{"formula": "Mn2CoPtNi2", "sg": "No. 99", "xc": "HSE06", "calculated VBM–CBM gap [eV]": 0.00}
{"formula": "1T-TaS2", "case": "+1% uniaxial strain along [11-20]", "xc": "rev-vdW-DF2", "calculated VBM–CBM gap [eV]": 0.00}
{"formula": "W2MoRh", "sg": "No. 166", "case": "on the lattice of W2MoCo", "xc": "PBEsol", "calculated VBM–CBM gap [eV]": 0.00}
{"formula": "Rh2Mg3", "sg": "No. 164", "case": "on the lattice of Rh2In3", "xc": "HSE06", "calculated VBM–CBM gap [eV]": 0.00}
{"formula": "Pb5HgSe3Te3", "sg": "No. 156", "xc": "TASK", "calculated VBM–CBM gap [eV]": 0.93}
{"formula": "Ca2Ag2ZrSe4S", "sg": "No. 8", "xc": "GW (G0W0@r²SCAN)", "calculated VBM–CBM gap [eV]": 1.17}
{"formula": "Mn3Fe2Co2", "sg": "No. 160", "xc": "HISS", "calculated VBM–CBM gap [eV]": 0.00}
{"formula": "MoPt2Se6", "sg": "C2/m", "xc": "PBEsol+DMFT", "calculated VBM–CBM gap [eV]": 0.00}